DFT results

Q: What does r2SCAN+rVV10 give for the Ti (10-11)–WSSe monolayer (Se side down) interface?
A: The W_ad (unrelaxed) is 1.69 J/m2, the vertical distance between the monolayer and the surface is 2.15 Å, the work function Φ of the contact is 4.04 eV and the vacuum-level shift ΔE_vac upon sheet adsorption is 0.777 eV.

Task: estimate the r2SCAN result for Al2InN3 (Cmc21, No. 36).
Answer: shear modulus 104 GPa and Young's modulus (Y) 262 GPa

Task: estimate the r2SCAN result for α-FeSi2 on InGaAs2 (001).
Answer: interfacial energy σ 2.07 J/m2

Task: estimate the r2SCAN+rVV10 result for the trigonal Er2O2Se (0001)/orthorhombic Ba2ZnAs2 (110) interface.
Answer: work of separation W_sep 0.474 J/m2, shortest distance across the interface 2.69 Å and dipole potential step across the interface 0.748 eV

Q: What does r2SCAN+rVV10 give for the tetragonal Nb5Si3 (101)/anosovite-type Ta3N5 (001) interface?
A: The shortest distance across the interface is 2.04 Å and the dipole potential step across the interface is 0.269 eV.

Task: estimate the PBEsol result for Ni2HfSb (P63/mmc).
Answer: average volume per atom 15.3 Å^3/atom

Task: estimate the r2SCAN+rVV10 with HSE06 band edges result for Fm-3m TiN(100) on P63/mmc AgCoO2(10-10) (remark: this method failed a lab check: a barrier's change between two metals on one substrate).
Answer: Schottky barrier Φ_n 0.869 eV and Schottky barrier Φ_p 1.93 eV

Task: estimate the r2SCAN+rVV10 with HSE06 band edges result for orthorhombic GeAsSe (001) on a rhombohedral BaTiF6 (10-10) substrate.
Answer: VBO (GeAsSe − BaTiF6) 4.48 eV and CBO (GeAsSe − BaTiF6) 0.122 eV

Task: estimate the r2SCAN+rVV10 with HSE06 band edges result for C2/m BaBiO3(10-1) on F-43m InAs(110).
Answer: VBO (BaBiO3 − InAs) -0.471 eV and CBO (BaBiO3 − InAs) -0.173 eV

Q: What does r2SCAN+rVV10 with HSE06 band edges give for PtSSe on Mo0.75W0.25Te2?
A: The CBO (PtSSe − Mo0.75W0.25Te2) is -0.203 eV.

Q: What does a dielectric-dependent hybrid with spin–orbit coupling give for the β-Al0.25Ga1.75O3/β-AlIn0.5Ga0.5O3 heterojunction on a (001) β-AlIn0.5Ga0.5O3 substrate?
A: The CBO (β-AlIn0.5Ga0.5O3 − β-Al0.25Ga1.75O3) is 0.0330 eV, the calculated band gap E_g of β-Al0.25Ga1.75O3 is 5.05 eV and the calculated band gap E_g of β-AlIn0.5Ga0.5O3 is 5.13 eV.

Q: What does r2SCAN+rVV10 give for the trigonal La2O3 (0001)/rhombohedral KErTe2 (0001) interface?
A: The work of separation W_sep is 0.217 J/m2, the shortest distance across the interface is 2.88 Å and the dipole potential step across the interface is 0.181 eV.